DFT results

vapor-phase ligand metathesis of InCl₃ with SiH₂Cl₂ giving InHCl₂ and SiHCl₃; transition-state theory with Eckart tunneling on CCSD(T)//ωB97X-D3(BJ) (remark: not checked against measurements; its basis overbinds saddles with such heavy atoms, so the barrier is probably too low); log10 of the rate constant in cm³ molecule⁻¹ s⁻¹ (100 °C, high-pressure limit) -24.8; log10 of the rate constant in cm³ molecule⁻¹ s⁻¹ (200 °C, high-pressure limit) -22.7; log10 of the rate constant in cm³ molecule⁻¹ s⁻¹ (300 °C, high-pressure limit) -21.3; log10 of the rate constant in cm³ molecule⁻¹ s⁻¹ (400 °C, high-pressure limit) -20.3
amorphous InGaO_x (In/Ga = 1/1), O atom (bonded to 2 In and 2 Ga at 1.90 to 2.45 Å), quenched, defect-free, sample ID 2; HSE06 on r²SCAN geometries (remark: such values missed their lab check; a learned potential made the glass); quadrupole coupling C_Q of ¹⁷O -3.20 MHz
orthorhombic Si₂ON₂ (space group Cmc2₁), interstitial Cu (Cuᵢ); r²SCAN with HSE06 band edges (remark: a lower state may be missing; the carriers may be the host's own; such peaks were too low in GaN); emission peak if radiative (hole capture at charge -1) 2.75 eV
P2O5-SiO2 glass with an atomic ratio Si:P of 8:1 (model composition Si₃₂P₄O₇₄), one H2O molecule, guest in the most stable position of one cell, its centre 2.53 Å from the nearest atom of the empty glass, nearest guest–host pair H–O at 1.72 Å; r²SCAN on r²SCAN+rVV10 geometries (remark: not checked against measurements; the glass is a bond-switching model); solution energy (from the free gas, negative if bound) -0.48 eV
reaction Co(acac)2(g) + 2 SiH3Cl(g) → CoSi2(s) + 2 CH3CCH(g) + 2 HCHO(g) + 2 CO(g) + 3 H2(g) + 2 HCl(g), acac: acetylacetonate; ωB97M-V with measured sublimation enthalpies and rev-vdW-DF2's formation energy of the solid (remark: this method missed its lab check); reaction enthalpy at 298 K 7.14 eV
a-InGaZnO₄ model prepared by cooling at 3 K/ps, O atom (bonded to 1 In and 3 Ga; 3.97 Å from the defect) at interstitial H (charge +1; as a hydroxyl; nearest metals Ga at 2.4 Å, In at 2.6 Å, Zn at 2.7 Å, Zn at 2.7 Å and Ga at 2.9 Å); DFT-r2SCAN (remark: such values missed their lab check; a learned potential made the glass); quadrupole coupling C_Q of ¹⁷O -3.13 MHz; field-gradient asymmetry η 0.12
organosilicate glass (SiCOH) with one methyl group to each Si (modelled as Si22C22O33H66), one Ne atom, at one cell's bottleneck, centred 1.44 Å from the nearest atom of the undisturbed glass, closest contact Ne to H 2.37 Å; transition-state theory on r²SCAN+rVV10 (remark: not checked against measurements; the glass is a bond-switching model; uncertain by an order of magnitude or more; a real film may be far more permeable); log10 of the permeability in mol/(m s Pa) (that cell's, dilute gas, 25 °C) -16.7; log10 of the permeability in mol/(m s Pa) (that cell's, dilute gas, 200 °C) -15.5; log10 of the permeability in mol/(m s Pa) (that cell's, dilute gas, 400 °C) -14.9
zinc-blende InP (space group F-43m), interstitial O, in the lowest form on its migration path; DFT-r2SCAN (remark: this method missed its lab check); lowest principal value of the elastic dipole (positive if it expands the crystal) (charge 0) 2.9 eV; middle principal value of the elastic dipole (positive if it expands the crystal) (charge 0) 3.1 eV; highest principal value of the elastic dipole (positive if it expands the crystal) (charge 0) 11.7 eV
alpha-quartz SiO₂, Zr-for-Si substitution paired with interstitial H (Zr_{Si}–Hᵢ), charge 0, spin 1/2, about C1 symmetry, nucleus: O with 1 H at 0.98 Å, 1 Si at 1.67 Å and 1 Zr at 2.19 Å, 2.19 Å from the atom with the most spin; r²SCAN on HSE06 geometries (remark: this charge is never the stable one; in a test radical the isotropic part was over 25% off the all-electron value); isotropic ¹⁷O hyperfine coupling a -97.4 MHz; axial ¹⁷O hyperfine coupling b (A∥ = a + 2b) -2.05 MHz
C (space group Fd-3m), interstitial W, neutral; DFT-r2SCAN; on-site force constant of W (softest direction) 66.8 eV/Å²; on-site force constant of W (intermediate direction) 76.1 eV/Å²; on-site force constant of W (stiffest direction) 86.6 eV/Å²
BH₃* → BH₂* + H* on acac-precovered Ru(0001) (2.5 acac/nm²), 1.59 nm² cell, acac: acetylacetonate; optB88-vdW//rev-vdW-DF2 (remark: the same calculation in rev-vdW-DF2 missed its lab check on clean surfaces' barriers; any barrier to entering the layer is left out; the top lies below the separated reactants or products); energy of the transition state relative to the gas-phase reactant -2.47 eV
the gas-phase reaction Sn(tBu)(NMe2)3 + NH3 → Sn(tBu)(NH2)(NMe2)2 + HNMe2; CCSD(T)//PBE0-D3(BJ) (remark: not checked against measurements); reaction enthalpy at 298 K 0.4 kJ/mol